Calculated properties

compound  space group  system  theory  result
SrPbH2O2ClBr  No. 156  uniaxial ε_[11-20] = +1.6%, ε_⊥ = 0  HSE06  calculated smallest direct gap 4.779 eV; hole mass (harmonic mean over directions) 1.754 m_e; energy relative to the unstrained cell 0.747 meV/atom; uniaxial stress, positive in tension 0.965 GPa
In3Ga4Sb3As4  R3m  -  PBEsol  volume 27.6 Å³/atom